Simulation summary

Compound  Symmetry  Case  Theory  Remark  Result
Ti3Al  P63/mmc  randomly placed Al vacancies, 6.2 per 100 lattice sites, or 25% of the Al sites, atoms at rest, averaged over directions  LDA + Kubo-Greenwood on PBEsol geometries  unreliable and perhaps mostly an artifact, as the method gives even the perfect crystal a sizable resistivity; the host has few or slow carriers, so it may be off severalfold; the lattice partly rebuilt itself on relaxing; a cell changed shape, which a film might not allow; not fully relaxed  ρ_0 150 μΩ cm; ratio of residual resistivity ρ_0 to defect content 24 μΩ cm per % of sites
O vacancy with added H and OH near the interface of SiO2 on Si(001) (model 3)  -  a-SiO2 side of interface 1, d = 0.4 Å  TASK  one site in one model; shallow levels aren't counted; a lower structure may be missing; its depth differs with its charge  charge state stable for all Fermi levels in the Si band gap 0.00 e
gaseous Mg(NEtMe)2⁺  -  doublet, cation of: bis(ethylmethylamido)magnesium  ωB97X-D3(BJ)  -  length of the shortest bond between central Mg and ligand N 1.862 angstrom; largest Mg–N separation between centre and ligand 2.060 angstrom; ∠N–Mg–N 174 deg
AlN (aluminum nitride)  -  Mg_Al–Y_Al complex, net charge +1, spin quantum number 1, approx. C1 local symmetry  HSE06  -  sum of Al atomic spin populations -0.01 electrons; sum of Mg atomic spin populations 0.03 electrons; sum of N atomic spin populations 1.92 electrons; sum of Y atomic spin populations 0.06 electrons
Si (silicon)  -  Zn_Si–Na_i complex, charge 0, spin 1/2, about Cs symmetry, nucleus: Si with 4 Si at 2.35 to 2.36 Å, 6.05 Å from the atom with the most spin, mean of 2 alike  DD-PBE0 on HSE06 geometries  probably depends on the cell's size; the isotropic part lacks core polarization  isotropic hyperfine constant a(²⁹Si) -5.59 MHz; anisotropic ²⁹Si hyperfine constant b (A∥ = a + 2b) -3.58 MHz
RhSi (rhodium silicide)  Pnma, no. 62  vacancy-assisted copper migration, at a Si lattice site with a paired Si vacancy, cell axes ordered b < a < c  r2SCAN  -  Bader charge on Cu at the saddle point 0.02 e; transition-state copper magnetic moment 0 μ_B; V_rel (saddle point) -1.5 Å3; shortest Cu-Si interatomic distance at the saddle point 2.24 angstrom; shortest Cu-Rh interatomic distance at the saddle point 2.46 angstrom
La-doped monoclinic Hf0.5Zr0.5O2 (P21/c) with 6.25% of cation sites doped, charge-compensating O vacancies on 1.56% of O sites and uncompensated O vacancies on a further 1.56%  -  fully relaxed Hf15Zr15La2O62 supercell, one special quasi-random structure  HSE06 on r2SCAN+rVV10 geometries  not checked against measurements  HOMO offset relative to the polar orthorhombic Pca2_1 phase, with levels aligned at the anions 0.07 eV; conduction band edge relative to that of the polar Pca21 phase, with levels aligned at the anions 0.09 eV
HfZrO4  Pc  Al on Zr's site next to Ga on Hf's site, polar orthorhombic phase, Hf and Zr in alternate (001) planes, charge -1, spin 1/2, about C1 symmetry, nucleus: O with 1 Al at 1.95 Å and 1 Zr at 2.42 Å, with the most spin  HSE06  this charge is never the stable one  PAW-sphere p spin population of the atom 0.701 electrons
zircon-type ZrSiO4  -  F_O–N_O complex, net charge 0 e  r2SCAN  such values missed their lab check  O 1s binding energy shift relative to defect-free bulk in the initial-state approximation (single atom 2.4 Å from the defect centre) 0.08 eV; O 1s binding energy shift relative to defect-free bulk in the initial-state approximation (single atom 2.5 Å from the defect centre) 0.08 eV; initial-state O 1s core-level binding-energy shift relative to the perfect crystal, averaged over 2 atoms 2.6 Å from the defect center -0.03 eV; O 1s binding energy shift relative to defect-free bulk in the initial-state approximation (single atom 3.1 Å from the defect centre) 0.04 eV; O 1s binding energy shift relative to defect-free bulk in the initial-state approximation (single atom 3.3 Å from the defect centre) -0.02 eV; initial-state O 1s core-level binding-energy shift relative to the perfect crystal, averaged over 2 atoms 3.8 Å from the defect center 0.09 eV
adsorbate-free Rh(111)  -  C atom (bonded to 2 H and 2 C) of intact adsorbed CpH, adsorbed at a surface density of 1.01 × 10¹⁴ per cm²  r2SCAN+rVV10  -  smallest bond length d(C–H) 1.10 angstrom; d_max(C–H) 1.11 angstrom; smallest bond length d(C–C) 1.51 angstrom; d_max(C–C) 1.53 angstrom; vertical distance above the highest heavy atom of the adsorbate-free surface 2.6 angstrom
MoSi2 (molybdenum disilicide)  I4/mmm, no. 139  cleavage along a (001) plane doped with Ru at Mo sites, C11b structure, Ru sheet of 2.44 nm⁻² or 1 per 4 primitive surface cells, uncharged cell, fracture plane between atomic layers spaced 1.33 Å, Si outermost on each face  PBEsol on rescaled r2SCAN geometries  not checked against measurements  change in relaxed cleavage energy per ruthenium atom (energy of segregation from the crystal to the cleaved surface, negative means embrittlement) -0.76 eV; relaxed (W_sep − W_sep,pure)/W_sep,pure -5.7 %; relaxed W_sep (total for the two surfaces) 4.97 J m⁻²
Ru (ruthenium metal)  P6_3/mmc, no. 194  pure shear stress on the (10-11) plane in the [-12-10] direction  r2SCAN  this method missed its lab check; in r2SCAN an instability sets in before the peak  ideal shear strength τ_max (first peak of true stress vs. strain) 26.2 GPa; ideal-strength-to-shear-modulus ratio 0.130
interstitial Pd in a-SiN:H with 20 at.% H  -  E_F = (E_VBM + E_CBM)/2  r2SCAN+rVV10 on r2SCAN geometries  not checked against measurements; the glass is a bond-switching model; the guest binds to a flaw of the glass in some cells  preferred charge state 0.00 e
nitrogen substituting for oxygen near the interface of amorphous Al2O3 on amorphous InGaZnO4  -  a-Al2O3 side, 5.2 Å from interface 2, site with 3 Al nearest neighbors  HSE06  one site in one model; a nearby site is lower; a lower state of another sort isn't counted; includes a wider rearrangement of the stack; not converged with the cell's size; an unsure charge correction; this method missed its lab check  +5/+4 CTL referenced to the VBM of amorphous InGaZnO4 1.36 eV; separation between the amorphous InGaZnO4 conduction-band edge and the +5/+4 trap level, E_C − E_t 1.26 eV; +5/+4 CTL referenced to the VBM of amorphous Al2O3 1.05 eV; separation between the amorphous Al2O3 conduction-band edge and the +5/+4 trap level, E_C − E_t 4.39 eV; +4/0 CTL referenced to the VBM of amorphous InGaZnO4 2.31 eV; separation between the amorphous InGaZnO4 conduction-band edge and the +4/0 trap level, E_C − E_t 0.32 eV
orthorhombic Hf0.5Zr0.5O2(100) on amorphous SiO2  -  Si atom (bonded to 3 O at 1.63 to 1.70 Å and 1 Si at 2.40 Å; 1.3 Å from the defect's centre; 0.7 Å into the amorphous SiO2 from the interface) at an O vacancy (charge 0; 1.9 Å into the amorphous SiO2 from the interface) in a stack  PBEsol ΔSCF on HSE06 geometries  atoms' shifts narrowly missed their lab check; one small model of the interface; the alloy is an ordered stand-in; the frozen core made Si's shifts 12% too large in test molecules  ΔBE (Si 2p, same atom, with defect minus without) -0.42 eV; Si 2p core-level shift in the initial-state approximation, with respect to the same atom in the absence of the defect -0.04 eV; final-state component of the Si 2p CLS vs. the same atom in the defect-free cell -0.38 eV
gaseous SiF(OSiH3)  -  name: fluoro(siloxo)silicon  G0W0@ωB97X-D3(BJ)//ωB97X-D3(BJ)  not checked against measurements  E_B of occupied level 10 (numbered from the HOMO, degenerate levels grouped) 31.3 eV; E_B of occupied level 11 (numbered from the HOMO, degenerate levels grouped) 36.9 eV
hydroxylated (111) surface of bixbyite In2O3 with a bridging OH density of 3.4 nm⁻²  -  band of the rock of CH3 bonded to Si (mixed with the antisymmetric Si-C stretch of CH3 bonded to Si; the 3rd highest in wavenumber of 3 such; 2 modes per cell) at the reacting site after the step O-H* + SiMe3(NMe2) → O-SiMe3* + HNMe2, 1.8 nm² supercell  PBEsol  not checked against measurements; the product may have lower forms; rough, from few k-points  infrared intensity per cell, sum of the two in-plane polarizations 3.5 km/mol
O-site F dopant in amorphous InGaZnO (In/Ga/Zn = 5/1/6)  -  E_F at CBM, vs. ½F2 and ½O2, original O-site coordination: 1 Ga (1.87 Å) + 3 Zn (2.02, 2.10, 2.14 Å)  HSE06  a learned potential made the glass; not checked against measurements; one site in one model; may include the glass's own relaxation; includes a lasting rearrangement of the glass  E^f (q = +1) -1.59 eV
amorphous phase of In-Ga-Zn-O with 3:2:1 cation stoichiometry  -  O atom (neighbours In at 2.02 Å (which has 4 O), In at 2.07 Å (5 O), In at 2.19 Å (5 O); 2.58 Å from the defect) at an O vacancy (charge +2; the missing O was bonded to 4 In; nearest metals In at 2.3 Å, In at 2.5 Å, In at 2.6 Å, In at 2.9 Å and In at 3.2 Å)  LAK ΔSCF on r2SCAN geometries  not checked against measurements; a learned potential made the glass; without the cell's charged background, about 0.2 eV higher per unit of positive charge  E_B(O 1s) − ⟨E_B(O 1s, defect-free film)⟩ 0.40 eV
the gas-phase protolysis VCl4 + H2O2 → V(OOH)Cl3 + HCl  -  -  transition-state theory with Eckart tunneling on ωB97M-V//ωB97X-D3(BJ)  this method missed its lab check on rates  log₁₀ of the rate coefficient in cm³ molecule⁻¹ s⁻¹ at 100 °C in the high-pressure limit -17.7; log₁₀ of the rate coefficient in cm³ molecule⁻¹ s⁻¹ at 200 °C in the high-pressure limit -16.9; log₁₀ of the rate coefficient in cm³ molecule⁻¹ s⁻¹ at 300 °C in the high-pressure limit -16.4; log₁₀ of the rate coefficient in cm³ molecule⁻¹ s⁻¹ at 400 °C in the high-pressure limit -16.0
a-GaZnO (Ga:Zn = 5:1)  -  Zn atom (bonded to 5 O; 3.09 Å from the defect) at interstitial H (charge +1; as a hydroxyl; nearest metals Ga at 2.5 Å, Ga at 2.5 Å, Ga at 2.8 Å, Zn at 3.1 Å and Zn at 3.3 Å)  r2SCAN  not checked against measurements; a learned potential made the glass; without the cell's charged background, about 0.2 eV higher per unit of positive charge; with the core hole its sign may differ  initial-state chemical shift of the Zn 1s binding energy from its mean in the defect-free film 0.11 eV; initial-state Zn 1s core-level shift (CLS) from the same atom's binding energy in the pristine structure 0.17 eV
alpha-Al2O3  R-3c  interstitial Ta, net spin 1 μB at charge +2 and 2 μB at charge +1  HSE06  one charge is never the lowest (negative U)  (+/2+) level relative to the valence band maximum 5.22 eV; (+/2+) level's depth below the conduction band minimum 2.90 eV
homogeneous gas reaction in which SiH2I2 and BCl3 swap ligands to yield SiHClI2 and BHCl2  -  -  PBE0-D3(BJ)//ωB97X-D3(BJ)  not checked against measurements  enthalpy of the singlet transition state relative to the separated reactants at 298 K 74.8 kJ mol⁻¹
reaction SiH3N(CH3)2* → SiH2N(CH3)2* + H* on Si-terminated PtSi(011) (axes b < a < c) precovered with 3.8 CH2CHCH2 per nm²  -  1.58 nm² surface supercell  harmonic transition-state theory on rev-vdW-DF2  this method missed its lab check on clean surfaces' barriers; any barrier to entering the layer is left out; may be too fast, as any rise to the separated fragments isn't counted  log10 of the reactive sticking probability at 300 °C, assuming no blocking by the layer -6.6